Computed values

GaAl₂B₃Sb₆ (No. 156) was studied in PET-MAD-S 1.6 (machine-learned potential), where its atomic volume equals 23.4 Å³ per atom.

lanthanum scandate (No. 140) was studied in PBE (remark: doubtful: it includes the strain energy of another functional's geometry), where its enthalpy of formation equals -3.57 eV/atom.

TaLiS₂ (No. 194) was studied in PBEsol, where its atomic volume equals 18.4 Å³ per atom.

Ge₂Sb₂Se₂Te₃ (No. 8) (-0.75% biaxial strain parallel to (100)) was studied in PBEsol, where its longest center-to-vertex distance in the Se coordination polyhedron equals 3.210 angstrom and its (100) out-of-plane strain equals 0.219 %.

BaNiSe₂ (No. 166) (+2% biaxial strain parallel to (0001)) was studied in SevenNet-l3i5 (machine-learned potential), where its E_strain equals 4.210 meV per atom and its average in-plane normal stress (+ tensile, − compressive) equals 1.340 GPa.

Within PBEsol, BFN (No. 123) (remark: not the ground state) is found to have a density of states N(E) averaged over approximately E_F ± 0.2 eV of 0.258 states/eV per atom, a spin polarization near the Fermi level of -41.26 %, a G_Hill of 88.68 GPa, a Young's modulus (Voigt–Reuss–Hill average) of 219.3 GPa, an elastic tensor component C11 of 309.5 GPa and an elastic tensor component C12 of 92.16 GPa.

Within PBEsol+U, GeTiO₄ (No. 173) is found to have a calculated band gap of 4.52 eV.

Within PET-MAD-S 1.6 (machine-learned potential), CdZnSe₂ (No. 156) (-0.5% biaxial strain parallel to (0001)) is found to have a lowest Γ-point phonon frequency excluding acoustic modes (imaginary reported as negative) of 43.23 cm^-1.

Ir2NiSi6 (I4/mmm) was studied in PBEsol, where its atomic volume equals 14.5 Å³ per atom.

Within PBEsol, Ti2CoNiSi2 (Amm2) (+3% biaxial strain in the (010) plane, other dimensions held) is found to have a density of states N(E) averaged over approximately E_F ± 0.4 eV of 0.769 states/eV per atom, an E_strain of 30.15 meV per atom and an average in-plane normal stress (+ tensile, − compressive) of 11.76 GPa.

WMo₃SeTe₇ (No. 156) (+0.75% biaxial strain parallel to (0001)) was studied in PBE0@PBE, where its calculated band gap equals 1.59 eV.

Within PBE, TiNb₂N₃ (No. 164) is found to have a density of states N(E) averaged over approximately E_F ± 0.4 eV of 0.465 states/eV per atom.

Within PBE, Co₂Pd (No. 164) (uniaxially strained by -0.75% along [0001]) is found to have a density of states N(E) averaged over approximately E_F ± 0.2 eV of 0.898 states/eV per atom, a mean Fermi speed of 3.623 10⁵ m/s, a spin polarization near the Fermi level of -63.35 %, a maximum site-projected spin moment of 1.801 μ_B, an E_strain of 0.719 meV per atom and a tension-positive uniaxial stress of -2.233 GPa.

A 2D form of Mo₂S₃Se was studied in r2SCAN, where its calculated E_g (direct) equals 1.829 eV.

Within PBE, RbKNb₂O₆ (No. 123) (uniaxially strained by +1.6% along [001], zero transverse strain) (remark: doubtful) is found to have a m_h* (harmonic average over directions) of 1.533 m0.

Within rev-vdW-DF2, Si5C7 (Amm2) is found to have an enthalpy of formation of 0.67 eV/atom.

Within MACE-MPA-0 (machine-learned potential), Zn3BiPAs2 (P-6m2) is found to have an elastic tensor component C11 of 67.95 GPa, an elastic tensor component C12 of 52.32 GPa, an elastic tensor component C13 of 11.35 GPa, an elastic tensor component C33 of 96.15 GPa and an elastic tensor component C44 of -6.99 GPa.

RbFePO₄ (No. 4) was studied in PBE+U, where its atomic volume equals 16.3 Å³ per atom.

Pb₂SSe (No. 38) was studied in LDA, where its atomic volume equals 25.3 Å³ per atom.

Hf4S5Se3 (Cm) (at 4 GPa) was studied in PBE+D3(BJ), where its lattice parameter a equals 23.53 angstrom, its lattice constant b equals 3.588 angstrom, its c-axis length equals 6.205 angstrom, its density equals 7.284 g cm⁻³, its mean nearest-neighbour (NN) spacing equals 2.547 angstrom and its mean distance between the hafnium site and the 6 closest atoms equals 2.565 angstrom.

Within LDA, a 2D form of AgCuI₂ is found to have an ionization energy of 5.12 eV.

Within PBE, ScPb₂SbO₆ (No. 123) (+1.2% biaxial strain parallel to (100)) is found to have a m_h* (harmonic average over directions) of 0.647 m0, an E_strain of 3.178 meV per atom and an average in-plane normal stress (+ tensile, − compressive) of 3.030 GPa.

W₂MoS₆ (No. 156) (-1.5% biaxial strain parallel to (0001)) was studied in GFN1-xTB (tight binding) (remark: doubtful: it relaxed to a cell whose proportions differ from the given one's by over 8%; without LO-TO splitting), where its highest Γ-point phonon frequency equals 457 cm^-1.

NbCrCN (No. 156) was studied in MACE-MPA-0 (machine-learned potential), where its enthalpy of formation equals -0.36 eV/atom.

Within MACE-MPA-0 (machine-learned potential), zinc tin nitride (No. 187) (remark: doubtful: it includes the strain energy of another functional's geometry) is found to have an enthalpy of formation of 0.68 eV/atom.

Within PBE, Ru₃Sb (No. 221) is found to have a bulk modulus B_0 of 225 GPa.

Ga₈N₅P₃ (No. 156) was studied in PET-OMat-S (machine-learned potential), where its atomic volume equals 14.8 Å³ per atom.

Hf₃MoN₄ (No. 44) was studied in PET-OMat-S (machine-learned potential), where its enthalpy of formation equals -1.39 eV/atom.

V₂TaNbO₈ (No. 71) (magnetic moments reversed on every other (110) plane) was studied in PBE, where its density equals 6.235 g cm⁻³ and its mean nearest-neighbour (NN) spacing equals 2.001 angstrom.

Within PET-OMAD-S (machine-learned potential), TaNb (No. 65) (remark: without LO-TO splitting) is found to have a highest Γ-point phonon frequency of 169 cm^-1.

Within rev-vdW-DF2, HfSSe (No. 12) (shear strain of +2.4% between the [010] and [100] directions) is found to have a m_h* (harmonic average over directions) of 0.275 m0, an E_strain of 0.717 meV per atom and a shearing stress of 0.398 GPa.

Within revTPSS, ZrGeO4 (Pmmn) is found to have a m_h* (harmonic average over directions) of 1.361 m0.